SCAN+rVV10 predicts that CsRb2RhO4 (cesium rubidium rhodium oxide) (I-4m2) has a net magnetization of 0.25 μ_B/atom.

r²SCAN predicts that Ba3MnSb2O6 (P-3m1) has a net magnetization of 0.37 μ_B/atom.

OFR2 gives Ru2IrCo3Ni2 intermetallic (Pmmm) ((001) biaxial strain, ε = +1.5%) a net magnetization of 0.80 μ_B/atom.

optB88-vdW predicts that C10H10FeN4O10 (P-1) (at a pressure of 3 GPa) has a net magnetization of 0.11 μ_B/atom.